First-principles data

Formula	Case	Functional	Remark	Result
surface reaction IrCl(CO)3(a) → IrCl(CO)2(a) + CO(a) over Si-terminated IrSi(011) (axes b < a < c)	-	harmonic transition-state theory on optB88-vdW//rev-vdW-DF2	the same calculation in rev-vdW-DF2 missed its lab check on barriers; it probably has a faster way to split	log₁₀ of the forward rate constant kf (s⁻¹) at 200 °C 12.0; log₁₀ of the forward rate constant kf (s⁻¹) at 300 °C 12.1; log₁₀ of the forward rate constant kf (s⁻¹) at 400 °C 12.2; log10(k_rev/s⁻¹) at 300 °C, per site at unit coverages 8.0; log10 of the fraction of gas-phase collisions with the surface that lead to reaction at 300 °C 0.0
amorphous InGaZnO_x (In/Ga/Zn molar ratio 1/2/1)	O atom (bonded to 2 In, 1 Ga and 1 Zn at 1.87 to 2.48 Å), undefected host, quenched structure no. 4	r2SCAN with semicore states	such values missed their lab check; a learned potential made the glass; the sign means little, as η is near 1	nuclear quadrupole coupling constant C_Q of ¹⁷O 2.75 MHz